Calculated properties

Within MACE-MPA-0 (machine-learned potential), CoNi2Cu [P4mm] is found to have an atomic volume of 11.2 A^3/atom.
Within GLLB-SC, SnSi3O8 [C2/m] is found to have an electron effective mass m* of 0.43 m_e.
fluorite TiO2 [Fm-3m, cubic] was studied in RPBE, where its harmonic mean of the directional hole effective masses equals 0.574 m_e. In experiments on TiO2 (anatase, I41/amd), the hole mass is 0.8 m_e.
hexagonal MoPtSe4 [P-6m2, hexagonal] was studied in rVV10, where its atomic volume equals 22.1 A^3/atom.